First-principles data

## Bi3SbSeTe5 (space group Pm)
PBE+D3(BJ) results
enthalpy of formation: -0.22 eV atom⁻¹